In4AsP2Sb [I-42m] was studied in GFN1-xTB (tight binding), where its elastic constant C11 equals 74.69 GPa, its elastic constant C12 equals 52.60 GPa, its elastic constant C13 equals 51.51 GPa, its elastic constant C33 equals 72.70 GPa, its elastic constant C44 equals 0.22 GPa and its max. Γ phonon freq. (computed cell) equals 321.6 1/cm. Within SevenNet-0 (machine-learned potential), hexagonal NiPdGe (nickel palladium germanide) [No. 189] is found to have an elastic constant C11 of 170.7 GPa, an elastic constant C12 of 171.8 GPa, an elastic constant C13 of 122.7 GPa, an elastic constant C33 of 162.8 GPa, an elastic constant C44 of 24.16 GPa and a max. Γ phonon freq. (computed cell) of 209.8 1/cm. tetragonal HfZrGeTiO8 [No. 82] was studied in MACE-MPA-0+D3(BJ) (machine-learned potential), where its elastic constant C11 equals 366.0 GPa, its elastic constant C12 equals 163.1 GPa, its elastic constant C13 equals 122.2 GPa, its elastic constant C33 equals 301.1 GPa, its elastic constant C44 equals 38.63 GPa and its max. Γ phonon freq. (computed cell) equals 745.2 1/cm. cubic Th [No. 225] was studied in PET-MAD-S 1.6 (machine-learned potential), where its elastic constant C11 equals 48.62 GPa, its elastic constant C12 equals 77.59 GPa and its elastic constant C44 equals 45.25 GPa. When it is measured, the C11 is 75.3 GPa (cubic, single crystal, 300 K), the C12 is 50.69 GPa (α, fcc, single crystal, 240 K) and the C44 is 47.8 GPa (single crystal, 298 K, adiabatic). Within MACE-MPA-0 (machine-learned potential), trigonal GdSc2InO6 (gadolinium scandium indium oxide) [No. 164] is found to have an elastic constant C11 of 232.1 GPa, an elastic constant C12 of 151.8 GPa, an elastic constant C13 of 111.2 GPa, an elastic constant C33 of 187.9 GPa, an elastic constant C44 of 73.12 GPa and a max. Γ phonon freq. (computed cell) of 569.6 1/cm. rhombohedral Co-Cu-Al compound CoCu3Al2 [No. 166] was studied in PET-OMat-S (machine-learned potential), where its elastic constant C11 equals 105.3 GPa, its elastic constant C12 equals 104.2 GPa, its elastic constant C13 equals 91.97 GPa, its elastic constant C33 equals 114.1 GPa and its elastic constant C44 equals 19.40 GPa. Within DFT-PBE, NaGa3 [Fm-3m] is found to have an elastic constant C11 of 35.91 GPa, an elastic constant C12 of 36.85 GPa and an elastic constant C44 of 6.93 GPa. Within DFT-PBEsol, rhombohedral HfSiC2 [No. 160] (remark: doubtful: the cell is unstable against strain in DFT) is found to have an elastic constant C11 of 294.7 GPa, an elastic constant C12 of 99.75 GPa, an elastic constant C13 of 101.4 GPa, an elastic constant C33 of 375.7 GPa and an elastic constant C44 of -13.04 GPa.